Computed values

Calculations on SiC$_{9}$ (space group Pnnm) with r2SCAN+rVV10 yield an atomic volume of 8.8 A^3/atom.
With vdW-DF3-opt2, we obtain for Ta$_{2}$CBi$_{2}$S$_{2}$ (space group R$\bar{3}$m) an atomic volume of 20.2 A^3/atom.